Task: estimate the r2SCAN result for tetragonal FSTb (001) (P4/nmm).
Answer: surface energy σ 0.55 J m⁻²

Task: estimate the r2SCAN result for monoclinic BiCaLaO6Sr (010) (Pc).
Answer: surface energy σ 1.07 J m⁻²

Task: estimate the r²SCAN+rVV10 result for tetragonal GaSe2Tl (110) (I4/mcm).
Answer: surface energy σ 0.29 J m⁻²

Task: estimate the r2SCAN result for orthorhombic B6Ta2Ti3 (010) (Cmmm).
Answer: surface energy σ 3.23 J m⁻²

Q: What does r²SCAN+rVV10 give for orthorhombic CdMg2S3 (110) (Cmc2_1)?
A: The surface energy σ is 0.65 J m⁻².

Task: estimate the r2SCAN result for the (101) surface of YWC2 (Pnma).
Answer: surface energy σ 1.90 J m⁻²

Task: estimate the r2SCAN result for monoclinic Cu2In5Zr4 (001) (P2/m).
Answer: surface energy σ 1.34 J m⁻²

Task: estimate the r2SCAN result for tetragonal PdPt8 (100) (I4/mmm).
Answer: surface energy σ 1.90 J m⁻²

Task: estimate the r²SCAN+rVV10 result for orthorhombic Hg5Pb (120) (Pmmn).
Answer: surface energy σ 0.47 J m⁻²

Q: What does r²SCAN+rVV10 give for the (10-2) surface of InNb3O9 (P21)?
A: The surface energy σ is 1.03 J m⁻².

Task: estimate the r²SCAN+rVV10 result for cubic AlBr6Cs2Hg (110) (Fm-3m) (remark: perhaps lowered by a distortion).
Answer: surface energy σ 0.16 J m⁻²

Q: What does r²SCAN+rVV10 give for monoclinic Au2Ca5 (111) (C2/c)?
A: The surface energy σ is 0.69 J m⁻².

Q: What does r2SCAN give for tetragonal O4PtSn (301) (I4_1md) (remark: may be polar)?
A: The surface energy σ is 1.84 J m⁻².

Task: estimate the r2SCAN result for cubic CsO3Pa (210) (Pm-3m).
Answer: surface energy σ 0.89 J m⁻²

Task: estimate the r2SCAN result for rhombohedral Al3Sc4Zn (02-21) (R-3m).
Answer: surface energy σ 1.56 J m⁻²

Task: estimate the r²SCAN+rVV10 result for orthorhombic Hg4SSe3 (100) (Pmn2_1).
Answer: surface energy σ 0.26 J m⁻²